Computed values

* Au2Cu4Sn3 (C2/m): r2SCAN (remark: doubtful: it includes the strain energy of another functional's geometry) enthalpy of formation 0.02 eV/atom